Computed values

When the orthorhombic Ag2In (100) surface in No. 62 (t_film = 11.9 Å) is calculated with r2SCAN+D4, the specific surface energy is 1.02 J/m^2. We ran HSE06 hybrid DFT on orthorhombic AlB2P3 in No. 25 and found that its calculated largest gap near EF is 1.126 eV and its calculated energy separation between the highest filled and lowest empty states is 1.126 eV.